Calculated properties

With r2SCAN, we obtain for an O atom (bonded to 2 In and 1 Ga; to 2 In, 1 Ga and 1 Zn without the defect; 3.99 Å from the defect) at interstitial H (charge -1; as a hydroxyl; nearest metals Ga at 2.4 Å, In at 2.5 Å, Zn at 2.7 Å, In at 2.9 Å and In at 3.0 Å) in a-InGaZnO4 at a low density of 4.75 g/cm³ (remark: such values missed their lab check; a learned potential made the glass; metals trap two of the electrons, and in HSE06 such forms are almost never as stable as charge +1) a quadrupole coupling C_Q of ¹⁷O of 2.48 MHz and a field-gradient asymmetry η of 0.70.
With r2SCAN, we obtain for an O atom (bonded to 1 In and 3 Zn; 3.86 Å from the defect) at an O vacancy holding two H (charge +2; as one H on metal and a hydroxyl; the missing O was bonded to 3 In; nearest metals In at 2.1 Å, In at 2.2 Å, In at 2.9 Å, Zn at 3.5 Å and In at 3.6 Å) in amorphous In-Zn-O with In:Zn = 1:5 (remark: such values missed their lab check; a learned potential made the glass) a quadrupole coupling C_Q of ¹⁷O of 1.51 MHz and a field-gradient asymmetry η of 0.28.
Calculations on an O atom (neighbours Ga at 1.82 Å (which has 4 O), In at 2.18 Å (6 O), In at 2.21 Å (6 O); 2.76 Å from the defect) at an O vacancy (charge 0; the missing O was bonded to 2 In and 1 Zn; nearest metals In at 1.4 Å, In at 2.1 Å, Zn at 2.2 Å, In at 3.2 Å and Zn at 3.3 Å) in amorphous indium gallium zinc oxide with an atomic ratio of In:Ga:Zn = 5:1:3 with HSE06 on r²SCAN geometries (remark: such values missed their lab check; a learned potential made the glass) yield a quadrupole coupling C_Q of ¹⁷O of 3.69 MHz and a field-gradient asymmetry η of 0.49.
Calculations on an O atom (bonded to 2 In, 1 Ga and 1 Zn at 1.84 to 2.43 Å) in amorphous indium gallium zinc oxide with an atomic ratio of In:Ga:Zn = 4:2:3 (non-defective cell, melt-quench realization 6) with r2SCAN (remark: such values missed their lab check; a learned potential made the glass) yield a quadrupole coupling C_Q of ¹⁷O of 3.18 MHz and a field-gradient asymmetry η of 0.44.
Calculations on an O atom (bonded to 4 Ga; 3.31 Å from the defect) at interstitial H (charge -1; as a hydroxyl; nearest metals Ga at 2.3 Å, Ga at 2.4 Å, Ga at 2.4 Å, Ga at 2.9 Å and Ga at 3.0 Å) in amorphous Ga-Zn-O with Ga:Zn = 5:1 with LAK on r²SCAN geometries (remark: such values missed their lab check; a learned potential made the glass; metals trap two of the electrons, and in HSE06 such forms are almost never as stable as charge +1; the sign means little, as η is near 1) yield a quadrupole coupling C_Q of ¹⁷O of 2.65 MHz.
Calculations on an O atom (bonded to 1 Ga and 3 Zn; 2.97 Å from the defect) at an O vacancy (charge 0; the missing O was bonded to 1 In, 1 Ga and 2 Zn; nearest metals In at 1.4 Å, Zn at 1.8 Å, Zn at 2.6 Å, Ga at 3.0 Å and Ga at 3.6 Å) in amorphous In-Ga-Zn oxide (In:Ga:Zn = 3:1:2) with LAK on r²SCAN geometries (remark: such values missed their lab check; a learned potential made the glass) yield a quadrupole coupling C_Q of ¹⁷O of -4.11 MHz.